First-principles data

1. Sr3Ir2NiO9 in P63/mmc: PBE+U net magnetic moment 0.00 μB per atom
2. iron hafnium titanium oxide (Fe$_2$HfTiO$_6$) in R3, under 4.5 GPa pressure: PBE+U net magnetic moment 0.80 μB per atom